{"formula": "monoclinic Co6 Hf1 Si6 Zr2", "sg": "C2/m", "case": "biaxially strained by -0.8% in the (001) plane", "xc": "r2SCAN", "volume [Å³/atom]": 13}
{"formula": "GdGaGe", "sg": "P-6m2", "xc": "PBE", "density [g/cm³]": 7.762, "mean distance to the nearest neighbour [Å]": 2.708, "lattice constant a [Å]": 4.270, "lattice constant c [Å]": 4.060, "mean distance from the Gd site to its 12 nearest neighbours [Å]": 3.193}